Simulation summary

At the r²SCAN level, Ca1 Cu1 Sb1 Se3 (No. 11) shows a bulk modulus of 46 GPa.
At the r²SCAN level, PaTc2Al (P4/mmm) shows a mean interband ε2 from 800 to 2500 nm of 28.